First-principles data

At the HSE06 on r2SCAN geometries level, an O atom (bonded to 1 Ga and 3 Zn; 3.26 Å from the defect) at an O vacancy holding one H (charge -1; as H on metal; the missing O was bonded to 3 In and 1 Zn; nearest metals In at 2.1 Å, Zn at 2.3 Å, In at 2.5 Å, In at 2.8 Å and Ga at 3.0 Å) in InGaZnO4 with an amorphous structure (remark: such values missed their lab check; a learned potential made the glass; it may ionize in a larger cell; metals trap two of the electrons, and in HSE06 such forms are almost never as stable as charge +1; includes a lasting rearrangement of the glass) shows a ¹⁷O C_Q of 3.25 MHz.